DFT results

r2SCAN meta-GGA run on Ni5Pd4(110) surface in I4/mmm finished: workfunction = 4.82 eV
RPBE run on TaPd12Sn3(112) surface in P4/mmm finished: workfunction = 4.39 eV
r2SCAN meta-GGA run on ZrTaTc2(110) surface in Fm-3m finished: workfunction = 4.36 eV
r2SCAN meta-GGA run on LaPt5Ge2(100) surface in Immm finished: workfunction = 4.45 eV
r2SCAN meta-GGA run on Mo4Cr3 in I4/mmm, (110) surface, no spin finished: workfunction = 4.57 eV
r2SCAN meta-GGA run on Hf2GaN(10-11) surface in P6_3/mmc finished: workfunction = 3.89 eV
r2SCAN meta-GGA run on BaPd2Bi2(11-2) surface in P2_1/m finished: workfunction = 3.67 eV
r2SCAN meta-GGA run on HfZrCuSi4(061) surface in Cmcm finished: workfunction = 4.57 eV